First-principles data

Task: estimate the transition-state theory on rev-vdW-DF2//r2SCAN+rVV10 (no better than guessing on published processes) result for the initial uptake of bis(ethylcyclopentadienyl)ruthenium after the inhibitor aniline (100 Pa; a full layer wherever it stays) on pristine Co(0001) against a methylated amorphous SiO2 model of SiOCH bearing 2.8 Si-CH3 and 1.4 OH groups per nm² (under 10 Pa of precursor) (remark: this method missed its lab check on sticking probabilities; first steps on ideal surfaces, not a film's selectivity; one patch of a glass that a learned potential made; the slab may have a lower form; this approach missed its lab check on selectivity; uptake on Co(0001) may be too high; uptake on SiOCH is rough).
Answer: log10 of the relative uptake rate on Co(0001) versus SiOCH at 250 °C 11.7 and log10 of the relative uptake rate on Co(0001) versus SiOCH at 350 °C 9.1